Formula  Symmetry  Theory  Result
half-Heusler ZnNiSb  -  PBEsol + SOC  electron-phonon resistivity at 300 K 8 μΩ cm
ThIrSi3  I4mm  DFT (r2SCAN)  phonon energy at which the cumulative resistivity at 77 K reaches 50% of its total 11 meV
Sc5Bi4Se  I4/mmm  r2SCAN+rVV10  distance between the nearest scandium and selenium atoms 2.72 angstrom; distance between the nearest scandium and bismuth atoms 2.91 angstrom
YRh3C  Pm-3m  DFT (r2SCAN)  Eliashberg coupling constant λ 0.12; proportion of the total e-ph coupling strength λ carried by the three lowest-lying branches 31 %; critical temperature for superconductivity 0.00 K; Tc (anisotropic) 0.00 K; Sommerfeld constant γ including the electron-phonon factor (1 + λ) 1.2 mJ/(K² mol of formula units); electronic density of states N(EF) for both spin directions 0.09 per eV per atom